Simulation summary

We ran HSE06 hybrid DFT on Mg<sub>2</sub>Te<sub>3</sub>O<sub>8</sub> (C2/c, monoclinic) and found that its magnetic moment is 0.0 μB per atom.
We ran r2SCAN+rVV10 on Ra2P2S6 (R-3m) and found that its magnetic moment is 0.0 μB per atom.
We ran r2SCAN meta-GGA on LaNi<sub>2</sub>Al<sub>5</sub> intermetallic (Immm, orthorhombic) and found that its magnetic moment is 0.0 μB per atom.
When AuCd intermetallic (P-6m2, hexagonal) is calculated with r2SCAN meta-GGA, the magnetic moment is 0.0 μB per atom.
We ran r2SCAN+rVV10 on sodium barium telluride (Na<sub>4</sub>BaTe<sub>2</sub>) (R3m, rhombohedral) and found that its magnetic moment is 0.0 μB per atom.
We ran r2SCAN+rVV10 on AgIn2SbBr6 (Fm-3m) and found that its magnetic moment is 0.0 μB per atom.
When SbO<sub>2</sub> (Pnna, orthorhombic) is calculated with r2SCAN+rVV10, the magnetic moment is 0.0 μB per atom.
When PdPtSeBr<sub>2</sub> (Imm2, orthorhombic) is calculated with r2SCAN+rVV10, the magnetic moment is 0.0 μB per atom.
We ran r2SCAN+rVV10 on Pb<sub>2</sub>InSe<sub>2</sub>Cl (P3m1, trigonal) and found that its magnetic moment is 0.0 μB per atom.
When BaUO<sub>2</sub>F<sub>4</sub> (C2/m, monoclinic) is calculated with r2SCAN meta-GGA, the magnetic moment is 0.0 μB per atom.
When Ca<sub>2</sub>PdB<sub>2</sub>N<sub>2</sub> (Immm, orthorhombic) is calculated with r2SCAN meta-GGA, the magnetic moment is 0.0 μB per atom.
When RhSeCl (P6<sub>3</sub>mc, hexagonal) is calculated with r2SCAN meta-GGA, the magnetic moment is 0.0 μB per atom.
When silver lutetium selenide (AgLuSe<sub>2</sub>) (P2<sub>1</sub>2<sub>1</sub>2<sub>1</sub>, orthorhombic) is calculated with r2SCAN meta-GGA, the magnetic moment is 0.0 μB per atom.
When rubidium bismuth titanium oxide (RbBiTi<sub>2</sub>O<sub>6</sub>) (Pm, monoclinic) is calculated with DFT-LDA, the magnetic moment is 0.0 μB per atom.
When lithium zinc iodide (LiZnI<sub>5</sub>) (P2, monoclinic) is calculated with r2SCAN meta-GGA, the magnetic moment is 0.0 μB per atom.
When cesium potassium copper arsenide (CsK<sub>2</sub>Cu<sub>3</sub>As<sub>2</sub>) (R-3m, rhombohedral) is calculated with r2SCAN+rVV10, the magnetic moment is 0.0 μB per atom.